Computed values

orthorhombic Ca3Nb3Ir6Al2Zn (F222); r²SCAN; mean distance from Zn to its 4 nearest neighbours: 2.609 Å
monoclinic Cd2Hg2Mg5ZnSe10 (Pm); GGA-PBEsol; mean distance from Zn to its 4 nearest neighbours: 2.496 Å; mean distance from Mg to its 4 nearest neighbours: 2.578 Å
monoclinic Mg3ZnHf4N8 (C2); HSE; mean distance from Zn to its 4 nearest neighbours: 2.108 Å; mean distance from Mg to its 4 nearest neighbours: 2.115 Å
monoclinic BeZn3SeTe3 (Cm); HSE; mean distance from Zn to its 4 nearest neighbours: 2.600 Å